{"formula": "rhombohedral HfNb3C4", "sg": "R-3m", "case": "molybdenum atom occupying a niobium lattice site (MoNb) (site 2 of 2), 1 in 12", "xc": "PET-OMat-S (machine-learned potential)", "energy of substitution [eV]": 1.33}
{"formula": "monoclinic SnSiS2Se2", "sg": "C2", "case": "gallium atom occupying a silicon lattice site (GaSi), under +3% of biaxial strain in the (001) plane ({110} on the underlying tetragonal axes), 1 in 5", "xc": "PBEsol", "energy of substitution [eV]": 1.15}
{"formula": "cubic Tl3NbSe4", "sg": "I-43m", "case": "tantalum atom occupying a niobium lattice site (TaNb), 1 in 4", "xc": "r²SCAN", "remark": "doubtful: it includes the strain energy of another functional's geometry", "energy of substitution [eV]": -0.01}
{"formula": "trigonal Hf6CN5", "sg": "P-3m1", "case": "sulfur atom occupying a nitrogen lattice site (SN) (site 1 of 3), 1 in 15", "xc": "PBEsol", "remark": "doubtful: it includes the strain energy of another functional's geometry", "energy of substitution [eV]": 2.83}
{"formula": "hexagonal close-packed rhenium", "case": "substitutional zinc (ZnRe), 1 in 36", "xc": "PET-OMAD-S (machine-learned potential)", "energy of substitution [eV]": 0.75}
{"formula": "B6As", "sg": "R-3m", "case": "Si substituting for B (next to 6 B), 1 in 24", "xc": "PBE+D3(BJ)", "remark": "doubtful: it includes the strain energy of another functional's geometry", "energy of substitution [eV]": 2.15}
{"formula": "GdPd2P2", "sg": "I4/mmm", "case": "Pt substituting for Pd, 1 in 10", "xc": "PBE", "energy of substitution [eV]": 0.23}
{"formula": "monoclinic VW3Ge2Si6", "sg": "C2/m", "case": "arsenic atom occupying a silicon lattice site (As_Si) (next to 1 Ge, 4 Si, 3 V and 2 W), 1 in 18", "xc": "PBEsol", "energy of substitution [eV]": 0.55}